According to DFT-HSE06, the As–F complex (As_Si–F_O) in α-quartz SiO₂ (P3₂21, No. 154) (charge +1, spin 1/2, about C1 symmetry, nucleus: O with 1 Si at 1.66 Å and 1 As at 1.69 Å, 1.69 Å from the atom with the most spin) (remark: this charge is never the stable one) has a principal ¹⁷O hyperfine value (smallest in size) of -18.9 MHz, a principal ¹⁷O hyperfine value (middle in size) of -19.6 MHz, a principal ¹⁷O hyperfine value (largest in size) of -97.7 MHz and a core-polarization part of the isotropic ¹⁷O hyperfine coupling of 20.3 MHz.